DFT results

According to DFT (PBEsol), In3GaP3As (space group Pmm2) (-2.4% biaxial strain in the (001) plane) has a distance from indium to the furthest atom in its first coordination sphere of 2.583 Å and a lattice strain Δd/d0 of the (001) planes of 2.510 %.

At the SevenNet-l3i5 (machine-learned potential) level, ThPd₂Si₂ (space group I4/mmm) ((001) plane strained biaxially by +0.8%) (remark: without LO-TO splitting) shows a highest optical phonon frequency at Γ of 404 1/cm.